{"compound": "pair of neutral Cs and Lu atoms in vacuum", "system": "state: lowest found, energy reference: free atoms", "method": "scalar-relativistic PBE0", "remark": "not checked against measurements", "V(r = 0.4 Å) [eV]": 8371.4, "V(r = 0.45 Å) [eV]": 5758.6, "V(r = 0.5 Å) [eV]": 4095.2, "V(r = 0.6 Å) [eV]": 2227.1, "V(r = 0.7 Å) [eV]": 1267.6, "V(r = 0.8 Å) [eV]": 750.7}
{"compound": "pair of neutral K and Cu atoms in vacuum", "system": "state: lowest found, energy reference: free atoms", "method": "scalar-relativistic CCSD(T)", "remark": "not checked against measurements", "V(r = 0.2 Å) [eV]": 10320.4, "V(r = 0.25 Å) [eV]": 6362.4, "V(r = 0.3 Å) [eV]": 4085.6, "V(r = 0.35 Å) [eV]": 2750.0, "V(r = 0.4 Å) [eV]": 1939.0, "V(r = 0.45 Å) [eV]": 1418.3}
{"compound": "an isolated pair of neutral Rh and Bi atoms", "system": "lowest electronic state found, relative to the separate atoms", "method": "scalar-relativistic CCSD(T)", "remark": "not checked against measurements; lacks spin-orbit coupling, which matters here", "V(r = 2 Å) [eV]": 0.347, "V(r = 2.2 Å) [eV]": -1.761, "V(r = 2.4 Å) [eV]": -2.149}
{"compound": "pair of neutral N and Mo atoms in vacuum", "system": "state: lowest found, energy reference: free atoms", "method": "scalar-relativistic MP2", "remark": "not checked against measurements", "V(r = 0.7 Å) [eV]": 199.4, "V(r = 0.8 Å) [eV]": 110.6, "V(r = 0.9 Å) [eV]": 60.17, "V(r = 1 Å) [eV]": 31.37, "V(r = 1.1 Å) [eV]": 14.84, "V(r = 1.2 Å) [eV]": 5.148}
{"compound": "isolated neutral Sr–Sr atom pair", "system": "state: lowest found, energy reference: free atoms", "method": "scalar-relativistic MP2", "remark": "not checked against measurements", "V(r = 1.6 Å) [eV]": 27.51, "V(r = 1.8 Å) [eV]": 15.30, "V(r = 2 Å) [eV]": 9.183, "V(r = 2.2 Å) [eV]": 5.978, "V(r = 2.4 Å) [eV]": 4.267, "V(r = 2.6 Å) [eV]": 3.220}
{"compound": "pair of neutral He and N atoms in vacuum", "system": "state: lowest found, energy reference: free atoms", "method": "scalar-relativistic r²SCAN", "remark": "not checked against measurements", "V(r = 0.6 Å) [eV]": 21.63, "V(r = 0.7 Å) [eV]": 12.23, "V(r = 0.8 Å) [eV]": 7.716, "V(r = 0.9 Å) [eV]": 5.535, "V(r = 1 Å) [eV]": 4.456, "V(r = 1.1 Å) [eV]": 3.898}
{"compound": "pair of neutral Li and Al atoms in vacuum", "system": "state: lowest found, energy reference: free atoms", "method": "scalar-relativistic Hartree-Fock", "remark": "not checked against measurements", "V(r = 2 Å) [eV]": 0.680, "V(r = 2.2 Å) [eV]": 0.040}
{"compound": "an isolated pair of neutral Ti and Cu atoms", "system": "lowest electronic state found, relative to the separate atoms", "method": "scalar-relativistic Hartree-Fock", "remark": "not checked against measurements", "V(r = 0.2 Å) [eV]": 11660.6, "V(r = 0.25 Å) [eV]": 7080.5, "V(r = 0.3 Å) [eV]": 4550.9, "V(r = 0.35 Å) [eV]": 3090.2, "V(r = 0.4 Å) [eV]": 2196.9, "V(r = 0.45 Å) [eV]": 1589.6}
{"compound": "an isolated pair of neutral Pd and Xe atoms", "system": "lowest electronic state found, relative to the separate atoms", "method": "scalar-relativistic MP2", "remark": "not checked against measurements", "V(r = 1.6 Å) [eV]": 18.42, "V(r = 1.8 Å) [eV]": 6.680, "V(r = 2 Å) [eV]": 1.778, "V(r = 2.2 Å) [eV]": -0.061, "V(r = 2.4 Å) [eV]": -0.586}
{"compound": "pair of neutral As and Ta atoms in vacuum", "system": "state: lowest found, energy reference: free atoms", "method": "scalar-relativistic LDA", "remark": "not checked against measurements", "V(r = 0.8 Å) [eV]": 476.9, "V(r = 0.9 Å) [eV]": 290.5}
{"compound": "pair of neutral H and Xe atoms in vacuum", "system": "state: lowest found, energy reference: free atoms", "method": "scalar-relativistic CCSD(T)", "remark": "not checked against measurements", "V(r = 2 Å) [eV]": 0.632, "V(r = 2.2 Å) [eV]": 0.363, "V(r = 2.4 Å) [eV]": 0.204, "V(r = 2.6 Å) [eV]": 0.109, "V(r = 2.8 Å) [eV]": 0.053}
{"compound": "pair of neutral Cl and Ta atoms in vacuum", "system": "state: lowest found, energy reference: free atoms", "method": "scalar-relativistic PBE0", "remark": "not checked against measurements", "V(r = 0.7 Å) [eV]": 543.8, "V(r = 0.8 Å) [eV]": 333.3, "V(r = 0.9 Å) [eV]": 206.4}
{"compound": "pair of neutral C and Kr atoms in vacuum", "system": "state: lowest found, energy reference: free atoms", "method": "scalar-relativistic PBE0", "remark": "not checked against measurements", "V(r = 1.5 Å) [eV]": 4.171, "V(r = 1.6 Å) [eV]": 2.609, "V(r = 1.8 Å) [eV]": 0.967, "V(r = 2 Å) [eV]": 0.279, "V(r = 2.2 Å) [eV]": 0.005, "V(r = 2.4 Å) [eV]": -0.084}
{"compound": "pair of neutral Cl and Y atoms in vacuum", "system": "state: lowest found, energy reference: free atoms", "method": "scalar-relativistic LDA", "remark": "not checked against measurements", "V(r = 0.2 Å) [eV]": 11960.1, "V(r = 0.25 Å) [eV]": 7313.4, "V(r = 0.3 Å) [eV]": 4779.6, "V(r = 0.35 Å) [eV]": 3313.4, "V(r = 0.4 Å) [eV]": 2387.2, "V(r = 0.45 Å) [eV]": 1708.7}
{"compound": "pair of neutral Be and Hg atoms in vacuum", "system": "state: lowest found, energy reference: free atoms", "method": "scalar-relativistic LDA", "remark": "not checked against measurements", "V(r = 0.45 Å) [eV]": 719.5, "V(r = 0.5 Å) [eV]": 531.1, "V(r = 0.6 Å) [eV]": 307.5, "V(r = 0.7 Å) [eV]": 187.4, "V(r = 0.8 Å) [eV]": 116.0, "V(r = 0.9 Å) [eV]": 72.50}
{"compound": "pair of neutral Zn and Cd atoms in vacuum", "system": "state: lowest found, energy reference: free atoms", "method": "scalar-relativistic Hartree-Fock", "remark": "not checked against measurements; the basis may hold a barely bound electron too tightly", "V(r = 0.3 Å) [eV]": 8976.4}
{"compound": "pair of neutral C and Si atoms in vacuum", "system": "state: lowest found, energy reference: free atoms", "method": "scalar-relativistic ωB97M-V", "remark": "not checked against measurements", "V(r = 1.3 Å) [eV]": 0.643, "V(r = 1.4 Å) [eV]": -1.859, "V(r = 1.5 Å) [eV]": -3.425}
{"compound": "pair of neutral Sc and Nb atoms in vacuum", "system": "state: lowest found, energy reference: free atoms", "method": "scalar-relativistic ωB97M-V", "remark": "not checked against measurements", "V(r = 1.2 Å) [eV]": 46.15, "V(r = 1.3 Å) [eV]": 28.17, "V(r = 1.4 Å) [eV]": 16.49, "V(r = 1.5 Å) [eV]": 9.009, "V(r = 1.6 Å) [eV]": 4.386, "V(r = 1.8 Å) [eV]": 0.298}
{"compound": "pair of neutral Li and Nb atoms in vacuum", "system": "state: lowest found, energy reference: free atoms", "method": "scalar-relativistic CCSD(T)", "remark": "not checked against measurements", "V(r = 0.35 Å) [eV]": 780.8, "V(r = 0.4 Å) [eV]": 559.5, "V(r = 0.45 Å) [eV]": 406.4, "V(r = 0.5 Å) [eV]": 300.3, "V(r = 0.6 Å) [eV]": 172.8, "V(r = 0.7 Å) [eV]": 105.8}
{"compound": "pair of neutral Li and Pd atoms in vacuum", "system": "state: lowest found, energy reference: free atoms", "method": "scalar-relativistic r²SCAN", "remark": "not checked against measurements", "V(r = 1.4 Å) [eV]": 2.360, "V(r = 1.5 Å) [eV]": 0.923, "V(r = 1.6 Å) [eV]": -0.049, "V(r = 1.8 Å) [eV]": -1.169}
{"compound": "pair of neutral Li and Sb atoms in vacuum", "system": "state: lowest found, energy reference: free atoms", "method": "scalar-relativistic ωB97M-V", "remark": "not checked against measurements", "V(r = 0.8 Å) [eV]": 83.29, "V(r = 0.9 Å) [eV]": 52.85, "V(r = 1 Å) [eV]": 34.43, "V(r = 1.1 Å) [eV]": 23.05, "V(r = 1.2 Å) [eV]": 15.81, "V(r = 1.3 Å) [eV]": 11.04}
{"compound": "an isolated pair of neutral B and Ca atoms", "system": "lowest electronic state found, relative to the separate atoms", "method": "scalar-relativistic CCSD(T)", "remark": "not checked against measurements", "V(r = 0.1 Å) [eV]": 7535.9, "V(r = 0.125 Å) [eV]": 5309.6, "V(r = 0.15 Å) [eV]": 3940.0, "V(r = 0.2 Å) [eV]": 2376.9, "V(r = 0.25 Å) [eV]": 1525.0, "V(r = 0.3 Å) [eV]": 1017.8}
{"compound": "pair of neutral Te and La atoms in vacuum", "system": "state: lowest found, energy reference: free atoms", "method": "scalar-relativistic LDA", "remark": "not checked against measurements", "V(r = 0.35 Å) [eV]": 10392.3, "V(r = 0.4 Å) [eV]": 7207.1, "V(r = 0.45 Å) [eV]": 5148.2, "V(r = 0.5 Å) [eV]": 3752.2, "V(r = 0.6 Å) [eV]": 2047.1, "V(r = 0.7 Å) [eV]": 1228.8}
{"compound": "pair of neutral B and Cr atoms in vacuum", "system": "state: lowest found, energy reference: free atoms", "method": "scalar-relativistic PBE0", "remark": "not checked against measurements", "V(r = 0.8 Å) [eV]": 52.57, "V(r = 0.9 Å) [eV]": 29.95, "V(r = 1 Å) [eV]": 17.27, "V(r = 1.1 Å) [eV]": 10.07, "V(r = 1.2 Å) [eV]": 5.791, "V(r = 1.3 Å) [eV]": 3.115}